DFT (r2SCAN) predicts that Mg4RhPdSi2 (P-6m2) has a bulk modulus B of 96 GPa.
DFT (r2SCAN) predicts that orthorhombic Al1 Ba1 Mg2 (Cmcm, no. 63) has a bulk modulus B of 28 GPa.
DFT (r2SCAN) gives tetragonal Ca1 Sr3 Zn2 (P4/mmm, no. 123) a bulk modulus B of 21 GPa.
DFT (r2SCAN) gives monoclinic Ga1 Mg1 Zn3 (P2_1/m, no. 11) a bulk modulus B of 46 GPa.
r2SCAN+rVV10 gives monoclinic Nb1 S4 V1 (Pm, no. 6) a bulk modulus B of 49 GPa.
r2SCAN+U predicts that monoclinic Ag2 Co1 Cu1 O4 (P2/m, no. 10) has a bulk modulus B of 170 GPa.
DFT (r2SCAN) predicts that Sr2ZnGe2OS6 (P-421m) has a bulk modulus B of 50 GPa.
r2SCAN+rVV10 gives rhombohedral La2 Sb1 Se1 (R-3m, no. 166) a bulk modulus B of 65 GPa.
DFT (r2SCAN) gives tetragonal Ag1 Ca5 Ga4 (P4/mmm, no. 123) a bulk modulus B of 42 GPa.
DFT (r2SCAN) gives Heusler Ni2VAl a bulk modulus B of 201 GPa.
DFT (r2SCAN) predicts that cubic Ag1 Cd1 Cr4 Se8 (F-43m, no. 216) has a bulk modulus B of 72 GPa.
DFT (r2SCAN) gives orthorhombic Ni2 P1 Si1 (Pbca, no. 61) a bulk modulus B of 174 GPa.
r2SCAN+rVV10 gives rhombohedral Se3 Sn2 (R-3c, no. 167) a bulk modulus B of 56 GPa.
DFT (r2SCAN) predicts that orthorhombic Sr3 Tl5 (Cmcm, no. 63) has a bulk modulus B of 30 GPa.
DFT (r2SCAN) gives Y2NiB10 (Pbam) a bulk modulus B of 193 GPa.
DFT (r2SCAN) predicts that cubic K5 Pb24 (I-43m, no. 217) has a bulk modulus B of 32 GPa.